Q: What does r2SCAN+rVV10 give for the reaction Mo(C6H6)2 → Mo(C6H6)* + C6H6* on Co (0001), bare (surface cell area 0.84 nm²) (remark: crowded by its periodic images; the saddle covers only part of the step)?
A: The Mo-C interatomic distance at the TS geometry (min. of 6 bonds broken in the reaction) is 2.96 Å, the longest molybdenum–carbon distance in the transition state among the 6 such bonds broken in the reaction is 4.71 Å and the TS imaginary frequency (lower bound) is 27 cm^-1.

Task: estimate the r2SCAN+rVV10 result for the reaction Mo(CO)6 → Mo(CO)5* + CO* (dissociative adsorption) on bare W(110) facet (1.13 nm² supercell).
Answer: d(Mo–C) at the TS (bond cleaved) 2.71 Å and lower bound on ν_imag at the transition state 122 cm^-1